Computed values

r²SCAN+rVV10 run on PbSnSb2Te2 (space group #156) finished: bulk modulus K = 35 GPa
r²SCAN+rVV10 run on Ag-Hg-Zn compound Ag2HgZn2 (space group #166) finished: bulk modulus K = 95 GPa
r²SCAN+rVV10 run on zirconium tantalum sulfide ZrTa2S6 (space group #162) finished: bulk modulus K = 45 GPa
r2SCAN run on AlGe2AsO8 (space group Immm) finished: bulk modulus K = 241 GPa
r2SCAN run on TlLa2VMo2O12 (space group C2/c) finished: bulk modulus K = 85 GPa
r2SCAN run on copper niobium oxide CuNb2O6 (space group #23) finished: bulk modulus K = 170 GPa
r2SCAN run on cesium bismuth vanadium oxide Cs3Bi2V3O12 (space group #15) finished: bulk modulus K = 36 GPa
r2SCAN run on Li2Y2MgHfZr3N8 (space group #1) finished: bulk modulus K = 143 GPa
r2SCAN run on Hf-Pt-Pb compound Hf6PtPb (space group #200) finished: bulk modulus K = 128 GPa
LDA run on Ti-V-W-Zn compound Ti2V2W2Zn (space group #139) finished: bulk modulus K = 192 GPa
r2SCAN run on NaSrMgGaSe4 (space group #82) finished: bulk modulus K = 37 GPa
r2SCAN run on CuAu-ordered CuAlS2 finished: bulk modulus K = 90 GPa; vs experiment: CuAlS2 (chalcopyrite, I-42d): bulk modulus = 94 GPa
r2SCAN run on CuBe2AlO4 (space group P-3m1) finished: bulk modulus K = 206 GPa
r2SCAN run on LiLuF4 (space group P4/nbm) finished: bulk modulus K = 95 GPa; vs experiment: LiLuF4 (tetragonal I4_1/a, I41/a): bulk modulus = 85 GPa (Birch-Murnaghan fit to experimental P-V data)
r²SCAN+rVV10 run on CuPdCl4 (space group Pbam) finished: bulk modulus K = 22 GPa
PBEsol run on CaGe2S2 (space group P-3m1) finished: bulk modulus K = 54 GPa